DFT results

With r2SCAN, we obtain for cubic Tl₂ZrTeO₆ (space group #225) a density of 8.84 g/cm³ and a cohesive energy of 4.65 eV/atom. With r2SCAN, we obtain for tetragonal Cs₂AgAuCl₆ (space group #139) a density of 4.37 g/cm³, an energy above competing phases of -19 meV/atom and a cohesive energy of 2.87 eV/atom. With r2SCAN, we obtain for rhombohedral ordered Hf₀.₅Ti₀.₅Cl (space group #160) a density of 5.84 g/cm³, an energy above competing phases of 11 meV/atom, a cohesive energy of 4.84 eV/atom and a states at Fermi level of 0.18 per eV per atom. Calculations on rhombohedral NaGeBr₃ (space group #161) with PBEsol yield a density of 3.73 g/cm³. With r2SCAN, we obtain for cubic MgIrCuBe (space group #216) a density of 9.61 g/cm³, an energy above competing phases of 227 meV/atom and a states at Fermi level of 0.31 per eV per atom. With r2SCAN, we obtain for Ir3Ge7-type molybdenum antimonide a density of 8.51 g/cm³, an energy above competing phases of 1 meV/atom, a cohesive energy of 3.47 eV/atom and a states at Fermi level of 0.90 per eV per atom. With r2SCAN, we obtain for tetragonal NaZnBi (space group #129) a density of 6.38 g/cm³, an energy above competing phases of 8 meV/atom, a cohesive energy of 1.89 eV/atom and a states at Fermi level of 0.12 per eV per atom. With r2SCAN, we obtain for orthorhombic Na₂PtH₃ (space group #71) a density of 5.36 g/cm³, a cohesive energy of 2.87 eV/atom and a states at Fermi level of 0.099 per eV per atom.